compound, space group, case, theory, remark, result
tetragonal (P42/nmc) Hf0.5Zr0.5O2 with Ga on 12.5% of the cation sites and compensating vacancies on 3.12% of the O sites, -, "stress-free, one quasi-random Hf14Zr14Ga4O62 cell", r2SCAN+rVV10, "the tetragonal cell is distorted, and is tetragonal only on average", density 7.964 g/cc; effective frequency of the polar lattice vibrations 254 1/cm
gaseous WO2(NH2), -, name: amidodioxotungsten, ωB97M-V//ωB97X-D3(BJ), -, "W 5d weight in the hole orbital created by vertical ionization 55 %; W 6s weight in the hole orbital created by vertical ionization 29 %; O 2p weight in the hole orbital created by vertical ionization 10 %; r_rms (ionized orbital, vertical ionization) 1.4 Å"
cubic intermetallic Al3Lu, Pm-3m, interstitial O atom, RPBE, not checked against measurements, "formation energy relative to the most stable O site in the extreme Al-rich limit, where a native defect has zero formation energy 0.20 eV; formation energy relative to the most stable O site in the extreme Lu-rich limit, where a native defect has zero formation energy 0.00 eV; E_f − E_f,min for O sites at mid-range chemical potentials 0.00 eV"
amorphous Al2O3 surface with an OH density of 7.2 nm⁻², -, "reaction HfI4 → HfI3* + I*, 1.11 nm² periodic slab model", rev-vdW-DF2//r2SCAN+rVV10, r2SCAN+rVV10 missed its lab check on barriers; includes a surface proton's move; one patch of a glass that a learned potential made; other bonds change too; the slab has a lower form, activation barrier from the adsorbed state 0.23 eV